Calculated properties

Pb1 Sn1 Te2 [R3m] by r2SCAN meta-GGA (remark: signs depend on the cell's orientation) -> second-harmonic generation coefficient d33 756 pm/V, second-harmonic generation coefficient d31 102 pm/V, second-harmonic generation coefficient d22 -80.2 pm/V
ε-VO(PO4) [Cc] by r2SCAN meta-GGA -> maximum thickness-shear-mode (TSM) coupling coefficient k² 13.7 %, maximum effective transverse piezoelectric stress constant of a clamped thin film 0.83 C m⁻², energy harvesting figure of merit in the optimum orientation 6.7 GPa